compound, symmetry, system, theory, remark, result
ScPd4Au3, I4/mmm, "(100) surface, 6.1 Å film", r2SCAN meta-GGA, -, mean distance to the nearest neighbour 2.759 Å; distance between the film's outermost nuclei 4.181 Å; shortest distance between two atoms 2.722 Å
UHg₂ intermetallic, P6/mmm, "(101̄0) surface plane, d_slab = 17.6 Å", DFT (PBEsol), -, mean distance to the nearest neighbour 2.942 Å; distance between the film's outermost nuclei 16.36 Å; shortest distance between two atoms 2.929 Å
Hf₄MoPd intermetallic, P4/mmm, "(110) surface plane, d_slab = 4.7 Å", r2SCAN meta-GGA, -, mean distance to the nearest neighbour 2.673 Å; distance between the film's outermost nuclei 2.239 Å; shortest distance between two atoms 2.661 Å
MgGeO3, -, "(110) film, about 8 Å thick, with S for the outermost O", DFT (PBEsol), -, mean distance to the nearest neighbour 1.940 Å; height between the outermost atoms 8.615 Å; distance from a replaced site to the nearest atom of the rest of the film 2.185 Å
(100)-oriented Ge₉C surface, Imm2, d_slab = 5.8 Å, r2SCAN meta-GGA, -, mean distance to the nearest neighbour 2.269 Å; distance between the film's outermost nuclei 4.825 Å; shortest distance between two atoms 1.882 Å
(010)-oriented La₅NS₄ surface, R3̄m, d_slab = 7.9 Å, r2SCAN meta-GGA, -, mean distance to the nearest neighbour 2.709 Å; distance between the film's outermost nuclei 6.335 Å; shortest distance between two atoms 2.317 Å
GaAl₂C (gallium aluminum carbide), P6₃/mmc, "(101̄0) surface plane, d_slab = 7.9 Å", r2SCAN meta-GGA, -, mean distance to the nearest neighbour 2.166 Å; distance between the film's outermost nuclei 7.116 Å; shortest distance between two atoms 2.008 Å
Ti₂Ru₅Al₃ intermetallic, P2/m, "(110) surface plane, d_slab = 8.3 Å", r2SCAN meta-GGA, -, mean distance to the nearest neighbour 2.499 Å; distance between the film's outermost nuclei 7.395 Å; shortest distance between two atoms 2.367 Å
Pd₅Ni intermetallic, R32, "(101̄0) surface plane, d_slab = 4.0 Å", r2SCAN meta-GGA, -, mean distance to the nearest neighbour 2.538 Å; distance between the film's outermost nuclei 2.751 Å; shortest distance between two atoms 2.386 Å
LaZrSbO6, P312, "(11-20) surface, 10.8 Å film", HSE06 hybrid DFT, -, mean distance to the nearest neighbour 2.003 Å; distance between the film's outermost nuclei 9.909 Å; shortest distance between two atoms 1.883 Å
Ti₆RhCu intermetallic, I4/mmm, "(100) surface plane, d_slab = 8.5 Å", r2SCAN meta-GGA, -, mean distance to the nearest neighbour 2.609 Å; distance between the film's outermost nuclei 6.414 Å; shortest distance between two atoms 2.521 Å
(001)-oriented IrAsTe surface, P2₁3, d_slab = 6.2 Å, HSE06 hybrid DFT, -, mean distance to the nearest neighbour 2.464 Å; distance between the film's outermost nuclei 4.622 Å; shortest distance between two atoms 2.398 Å
Hf₂Se (dihafnium selenide), -, "(0001)-cut slab, roughly 12 Å in thickness, outermost Hf sites occupied by Ti", DFT (PBEsol), -, mean distance to the nearest neighbour 2.596 Å; height between the outermost atoms 9.306 Å; distance from a replaced site to the nearest atom of the rest of the film 2.532 Å
InSn₂Te₄ (indium tin telluride), I4̄2d, "(110) surface plane, d_slab = 3.7 Å", DFT (PBEsol), -, mean distance to the nearest neighbour 2.808 Å; distance between the film's outermost nuclei 3.194 Å; shortest distance between two atoms 2.797 Å
SrAu₄ZnIn intermetallic, -, "(100)-cut slab, roughly 7 Å in thickness, outermost Au sites occupied by Ag", DFT (PBEsol), -, mean distance to the nearest neighbour 2.766 Å; height between the outermost atoms 6.171 Å; distance from a replaced site to the nearest atom of the rest of the film 2.746 Å
Sc₆Ru₅Co intermetallic, Immm, "(001) surface plane, d_slab = 20.0 Å", r2SCAN meta-GGA, -, mean distance to the nearest neighbour 2.717 Å; distance between the film's outermost nuclei 17.89 Å; shortest distance between two atoms 2.673 Å
(001)-oriented LiInSi₂O₆ clinopyroxene surface, -, d_slab = 7.6 Å, r2SCAN meta-GGA, -, mean distance to the nearest neighbour 1.685 Å; distance between the film's outermost nuclei 7.090 Å; shortest distance between two atoms 1.549 Å
Pb₂O₃ (lead sesquioxide), P2₁/c, "(001) surface plane, d_slab = 10.8 Å", r2SCAN meta-GGA, -, mean distance to the nearest neighbour 2.141 Å; distance between the film's outermost nuclei 9.689 Å; shortest distance between two atoms 2.046 Å
LaCu₂GaGe (lanthanum copper gallium germanide), P4/nmm, "(100) surface plane, d_slab = 8.4 Å", r2SCAN meta-GGA, -, mean distance to the nearest neighbour 2.576 Å; distance between the film's outermost nuclei 6.459 Å; shortest distance between two atoms 2.390 Å
NbWGe4, C2/m, "(100) surface, 12.5 Å film", r2SCAN meta-GGA, -, mean distance to the nearest neighbour 2.678 Å; distance between the film's outermost nuclei 10.91 Å; shortest distance between two atoms 2.625 Å
(101)-oriented La₃Cu₄P₄O₂ surface, I4/mmm, d_slab = 3.9 Å, r2SCAN meta-GGA, -, mean distance to the nearest neighbour 2.286 Å; distance between the film's outermost nuclei 3.014 Å; shortest distance between two atoms 2.184 Å
(100)-oriented NaAgN₂O₄ surface, Fdd2, d_slab = 7.7 Å, DFT (PBEsol), -, mean distance to the nearest neighbour 1.503 Å; distance between the film's outermost nuclei 6.579 Å; shortest distance between two atoms 1.249 Å
Au₂Cu intermetallic, P6̄2m, "(101̄0) surface plane, d_slab = 19.5 Å", r2SCAN meta-GGA, -, mean distance to the nearest neighbour 2.668 Å; distance between the film's outermost nuclei 17.66 Å; shortest distance between two atoms 2.615 Å
MnFeAs (manganese iron arsenide), F4̄3m, "(110) surface plane, d_slab = 5.7 Å", DFT (PBEsol), doubtful, mean distance to the nearest neighbour 2.277 Å; distance between the film's outermost nuclei 3.983 Å; shortest distance between two atoms 2.167 Å
MnRhNiAl, F-43m, "(110) surface, 6.2 Å film", DFT (PBEsol), -, mean distance to the nearest neighbour 2.481 Å; distance between the film's outermost nuclei 4.299 Å; shortest distance between two atoms 2.403 Å
Sc₂CrC₂ (scandium chromium carbide), C2/m, "(001) surface plane, d_slab = 5.5 Å", r2SCAN meta-GGA, -, mean distance to the nearest neighbour 1.998 Å; distance between the film's outermost nuclei 4.668 Å; shortest distance between two atoms 1.767 Å
V2Fe3Si, P63/mmc, "(10-10) surface, 12.0 Å film", r2SCAN meta-GGA, doubtful, mean distance to the nearest neighbour 2.415 Å; distance between the film's outermost nuclei 11.13 Å; shortest distance between two atoms 2.237 Å
CsRh2As2, I4/mmm, "(101) surface, 7.7 Å film", r2SCAN meta-GGA, -, mean distance to the nearest neighbour 2.646 Å; distance between the film's outermost nuclei 6.666 Å; shortest distance between two atoms 2.331 Å
(110)-oriented ZrNiGe half-Heusler surface, -, d_slab = 4.1 Å, r2SCAN meta-GGA, -, mean distance to the nearest neighbour 2.380 Å; distance between the film's outermost nuclei 2.084 Å; shortest distance between two atoms 2.319 Å
Ca₆Mg₂N (calcium magnesium nitride), Fm3̄m, "(111) surface plane, d_slab = 11.8 Å", r2SCAN meta-GGA, -, mean distance to the nearest neighbour 2.682 Å; distance between the film's outermost nuclei 8.689 Å; shortest distance between two atoms 2.380 Å
LaIr₂GaGe (lanthanum iridium gallium germanide), P4/nmm, "(100) surface plane, d_slab = 6.3 Å", r2SCAN meta-GGA, -, mean distance to the nearest neighbour 2.589 Å; distance between the film's outermost nuclei 4.711 Å; shortest distance between two atoms 2.402 Å
Sc₃S₂ (scandium sulfide), R3̄m, "(112̄0) surface plane, d_slab = 7.1 Å", r2SCAN meta-GGA, -, mean distance to the nearest neighbour 2.497 Å; distance between the film's outermost nuclei 5.703 Å; shortest distance between two atoms 2.446 Å